When MoTaGeSi3 (Amm2) (biaxially strained by +1.5% in the (001) plane) is calculated with PBE, the electronic density of states near the Fermi level (within about 0.2 eV) is 0.264 states/eV per atom.
When an atomically thin sheet of SnHfSe4 is calculated with HSE06 (remark: doubtful: the step to a band edge, which was taken from another method's bands, may not hold here), the ionization potential is 6.21 eV.
When GaAg6Sb (P-6m2) is calculated with rev-vdW-DF2 (remark: doubtful: it includes the strain energy of another functional's geometry), the ΔE_f is 0.03 eV/atom.
We ran PBE on Hf2InCsO6 (P4/mmm) (at a pressure of 9 GPa) (remark: without LO-TO splitting) and found that its maximum zone-center phonon frequency (no LO-TO splitting) is 888 cm^-1.